First-principles data

an N dangling bond (backed by two Si and one Ga) with added F near the interface of Si3N4 on the polar faces of Al0.25Ga0.75N, 1.3 Å into the amorphous Si3N4 from interface 1, the metal face, (0001), of Al0.25Ga0.75N against Si3N4
functional: TASK
remark: one site in one model; one charge is only metastable; a lower structure may be missing; the passivant also bonds to other atoms; the passivant doesn't stay bonded at the defect; the defect moves or rebonds away from this site; the same calculation in HSE06 missed its lab check
thermodynamic charge-state transition energy (0/-1) from the valence band top of Al<sub>0.25</sub>Ga<sub>0.75</sub>N: -0.60 eV

O interstitial near SiO<sub>2</sub> on both polar faces of Al<sub>0.25</sub>Ga<sub>0.75</sub>N, 5.7 Å into the amorphous SiO2 from interface 2, the N face, (000-1), of Al0.25Ga0.75N against SiO2, bonded to 1 O + 1 Si at charge +1, bonded to 1 Ga + 1 Si at charge -2
functional: hybrid DFT (HSE06)
remark: one site in one model; this method missed its lab check
thermodynamic charge-state transition energy (+1/0) from the valence band top of Al<sub>0.25</sub>Ga<sub>0.75</sub>N: 0.40 eV
energy from the +1/0 defect transition level up to the Al<sub>0.25</sub>Ga<sub>0.75</sub>N CBM: 3.32 eV
trap energy E<sub>T</sub> − E<sub>V</sub> for the +1/0 transition, with respect to the a-SiO<sub>2</sub> valence band: 1.23 eV
CTL (+1/0) depth below the a-SiO<sub>2</sub> CBM: 6.24 eV